We ran r2SCAN+U on orthorhombic NdNiO3 and found that its imaginary part of the interband dielectric function at 0.5 eV is 4.4, its imaginary part of the interband dielectric function at 0.75 eV is 5.1, its imaginary part of the interband dielectric function at 1 eV is 7.8, its imaginary part of the interband dielectric function at 1.25 eV is 8.0, its imaginary part of the interband dielectric function at 1.5 eV is 5.8 and its imaginary part of the interband dielectric function at 2 eV is 3.4.
When At5BiSr4 (C2/m, no. 12) is calculated with r2SCAN+rVV10, the formation enthalpy is -1.6 eV per atom.
We ran r2SCAN on Ti5Co4Ga (P4/mmm) and found that its shear modulus is 80.0 GPa, its modulus of elasticity is 204 GPa, its Poisson's ratio ν is 0.28, its density ρ is 6.55 g cm⁻³, its bulk modulus under hydrostatic loading is 153 GPa and its universal anisotropy index A^U is 0.21.
We ran HSE06 on KP2ScSe7 (C2, no. 5) and found that its theoretical energy band gap is 2.2 eV.
When C12H15NO (P21, no. 4) is calculated with r2SCAN+rVV10, the m_e* is 20.00 mₑ.
We ran r2SCAN+rVV10 on KLi2PSe4 (I-42m, no. 121) and found that its electron effective mass in the ab plane is 0.59 mₑ and its electron effective mass along the c axis is 0.48 mₑ.
We ran r2SCAN on Ti2VW (F-43m, no. 216) and found that its plasma energy ħω_p is 5.79 eV, its v_F,rms is 4.10 ×10⁵ m/s, its ρ_0λ product is 6.50 ×10⁻¹⁶ Ω m² and its transport spin polarisation is 24 %.
We ran r2SCAN on RhSc5Zn4 (P4/mmm, no. 123) and found that its elastic stiffness constant C11 is 125 GPa, its elastic stiffness constant C12 is 79.2 GPa, its elastic stiffness constant C13 is 72.8 GPa, its elastic stiffness constant C33 is 124 GPa, its elastic stiffness constant C44 is 68.2 GPa and its elastic stiffness constant C66 is 68.8 GPa.
We ran r2SCAN on Ag4Al2Zn3 (P-1, no. 2) and found that its elastic stiffness constant C11 is 163 GPa, its elastic stiffness constant C12 is 74.1 GPa, its elastic stiffness constant C13 is 72.2 GPa, its elastic stiffness constant C22 is 158 GPa, its elastic stiffness constant C23 is 76.9 GPa and its elastic stiffness constant C33 is 181 GPa.
When Au5La4Pd3 (Pm, no. 6) is calculated with r2SCAN, the Au 5d PDOS per atom integrated over occupied states is 9.6 and the centroid of the occupied Au 5d PDOS (E_F = 0) is -4.68 eV.
When CaHfRuO6 (P-31c) is calculated with r2SCAN, the mean Bader atomic volume of calcium is 12.2 Å3, the mean Bader atomic volume of hafnium is 10.1 Å3, the mean Bader atomic volume of ruthenium is 9.3 Å3 and the mean Bader atomic volume of oxygen is 14.4 Å3.
When K6TcAs4 (P63mc) is calculated with r2SCAN+rVV10, the J_s is 0.032 T and the spin polarization at E_F is 100 %.